RPBE//r²SCAN+rVV10 gives the reaction O-V(NMe2)3* → O-V(NMe2)(NMeCH2)* + HNMe2 (hydrogen transfer between ligands; following O-H* + V(NMe2)4 → O-V(NMe2)3* + HNMe2; the grafted V is bonded to one O of the surface) on α-cristobalite SiO2(101) with 4.9 single silanols per nm² (1.63 nm² cell) (remark: not checked against measurements; the reference surface isn't in its lowest form) an energy cost of desorbing the gaseous product from the surface of 0.09 eV.